DFT results

Task: estimate the HSE06 on r2SCAN geometries result for an O atom (bonded to 4 Zn; 2.61 Å from the defect) at interstitial H (charge -1; as H on metal; nearest metals Zn at 1.7 Å, Ga at 1.8 Å, Zn at 2.7 Å, Ga at 2.9 Å and Zn at 3.0 Å) in amorphous InGaZnO4 (a-InGaZnO4) (remark: such values missed their lab check; a learned potential made the glass; usually not the lowest form at this charge).
Answer: quadrupole coupling C_Q of ¹⁷O 2.20 MHz